Compound; Functional; Remark; log10(k_obs/s⁻¹) under pseudo-first-order conditions, 100 Pa co-reactant, 200 °C; log10(k_obs/s⁻¹) under pseudo-first-order conditions, 100 Pa co-reactant, 300 °C; log10(k_obs/s⁻¹) under pseudo-first-order conditions, 100 Pa co-reactant, 400 °C
gas-phase reaction Rh(OAc)3 + H2 → RhH(OAc)2 + AcOH; transition-state theory on CCSD(T)//PBE0-D3(BJ); "not checked against measurements; oxidative addition wasn't searched"; -3.8; -2.3; -1.2
gas-phase reaction MoCp(allyl)(CO)2 + NH3 → MoCp(NH2)(CO)2 + propene; transition-state theory on CCSD(T)//PBE0-D3(BJ); "not checked against measurements; the barrier from the reactants' complex may be much higher"; -12.1; -9.5; -7.7
gas-phase reaction Ga(tBu)3 + NH3 → Ga(tBu)2(NH2) + isobutane; transition-state theory on CCSD(T)//PBE0-D3(BJ); "not checked against measurements; the barrier from the reactants' complex may be much higher"; -5.2; -3.9; -2.9
gas-phase reaction InI3 + H2O → InI2(OH) + HI; transition-state theory on ωB97M(2)//ωB97M-V; "not checked against measurements; the saddle lies below the separated products; the barrier from the reactants' complex may be much higher"; -5.6; -4.0; -2.8